Formula	Space group	Method	Density of states within about 0.2 eV of the Fermi level [states/eV per atom]
rhombohedral HfBaH₆	R3̄m, No. 166	optB88-vdW	0.079